First-principles data

Crystal  System  Theory  Remark  0 K thermochemical threshold energy [eV]
the gas-phase dissociative electron attachment e⁻ + Co(MeCp)H → CoH + MeCp⁻  -  ωB97M-V//ωB97X-D3(BJ)  not checked against measurements  1.51
gas-phase dissociative ionization e⁻ + Rh(C4H6) → Rh + 1,3-C4H6⁺ + 2 e⁻  ligand: butadiene  CCSD(T)//ωB97X-D3(BJ)  not checked against measurements; some of this molecule's thresholds have a large triples correction; a ground state's spin is unsure; an atom's spin-orbit lowering may be too small  11.19
gas-phase dissociative electron attachment e⁻ + GeH3(NEtMe) → GeH2(NEtMe) + H⁻  -  CCSD(T)//ωB97X-D3(BJ)  not checked against measurements  2.67
dissociative electron capture by SF to give S + F⁻ in the gas phase  -  CCSD(T)//ωB97X-D3(BJ)  not checked against measurements  0.20
dissociative electron ionisation of an isolated Fe(CO)$_3$(N$_2$) molecule into Fe(CO)$_2$(N$_2$)⁺, neutral CO and 2 outgoing electrons  -  B2GP-PLYP-D3(BJ)//ωB97X-D3(BJ)  not checked against measurements; spin-contaminated  8.05
the gas-phase ion-pair formation e⁻ + GaMe(dmae) → GaMe⁺ + dmae⁻ + e⁻  dmae: 2-dimethylaminoethoxo  r2SCAN-D4//ωB97X-D3(BJ)  not checked against measurements  8.96
electron-induced dipolar dissociation of gaseous SnI$_2$ into I⁻ and SnI⁺  -  ωB97M-V//ωB97X-D3(BJ)  not checked against measurements  6.62
the gas-phase dissociative ionization e⁻ + SiEt(NMe2)3 → SiEt(NMe2)2⁺ + NMe2 + 2 e⁻  -  B2GP-PLYP-D3(BJ)//ωB97X-D3(BJ)  not checked against measurements  9.15
MoOBr$_2$⁻ + O dissociation channel of electron attachment to an isolated MoO$_2$Br$_2$ molecule  -  r2SCAN-D4//ωB97X-D3(BJ)  not checked against measurements  4.41
the gas-phase ion-pair formation e⁻ + Ti(NEt2)2 → Ti(NEt2)⁻ + NEt2⁺ (rearranged) + e⁻  -  r2SCAN-D4//ωB97X-D3(BJ)  not checked against measurements  8.27
electron-induced dipolar dissociation of gaseous MoOCl(NH$_2$) into O⁻ and MoCl(NH$_2$)⁺  -  r2SCAN-D4//ωB97X-D3(BJ)  not checked against measurements; a ground state's spin is unsure  12.72
gas-phase ion-pair formation e⁻ + GeCp2 → GeCp⁺ + Cp⁻ + e⁻  -  ωB97M-V//ωB97X-D3(BJ)  not checked against measurements  5.93
dissociative electron ionisation of an isolated Co(CO)(NO)(N$_2$) molecule into Co(CO)(NO)⁺, neutral N$_2$ and 2 outgoing electrons  -  r2SCAN-D4//ωB97X-D3(BJ)  not checked against measurements  8.78
gas-phase dissociative ionization e⁻ + HfF4(NHMe2) → HfF4 + HNMe2⁺ + 2 e⁻  -  ωB97M-V//ωB97X-D3(BJ)  not checked against measurements  9.41
appearance of O⁺ from gaseous TeOF under electron impact (co-products: TeF + 2 e⁻)  -  B2GP-PLYP-D3(BJ)//ωB97X-D3(BJ)  not checked against measurements  17.50
electron-induced heterolytic cleavage of gas-phase Ga(SH) into the Ga cation and the SH anion  -  r2SCAN-D4//ωB97X-D3(BJ)  not checked against measurements  7.51
gas-phase dissociative electron attachment e⁻ + Ru(CO)4(PMe3) → Ru(CO)3(PMe3)⁻ + CO  -  PBE0-D3(BJ)//ωB97X-D3(BJ)  not checked against measurements  0.38
the gas-phase dissociative electron attachment e⁻ + SiF3(OiPr) → SiF2(OiPr) + F⁻  -  CCSD(T)//ωB97X-D3(BJ)  not checked against measurements  3.76
gas-phase dissociative electron attachment e⁻ + ZrCp(OH) → Zr(OH)⁻ + Cp  -  CCSD(T)//ωB97X-D3(BJ)  not checked against measurements  4.10
dissociative electron ionisation of an isolated GeH(OH) molecule into GeH⁺, neutral OH and 2 outgoing electrons  -  ωB97M-V//ωB97X-D3(BJ)  not checked against measurements  11.93
gas-phase dissociative ionization e⁻ + InCl(OEt) → In(OEt) + Cl⁺ + 2 e⁻  -  PBE0-D3(BJ)//ωB97X-D3(BJ)  not checked against measurements  15.09
SiF$_2$⁻ formation through loss of neutral NCO in DEA to gaseous SiF$_2$(NCO)  -  B2GP-PLYP-D3(BJ)//ωB97X-D3(BJ)  not checked against measurements  2.86
the gas-phase dissociative electron attachment e⁻ + AlCl2(OtBu) → AlCl(OtBu)⁻ + Cl  -  r2SCAN-D4//ωB97X-D3(BJ)  not checked against measurements  3.23
gas-phase dissociative ionization e⁻ + MoO2Cl(OMe) → MoOCl(OMe)⁺ + O + 2 e⁻  -  ωB97M-V//ωB97X-D3(BJ)  not checked against measurements  14.34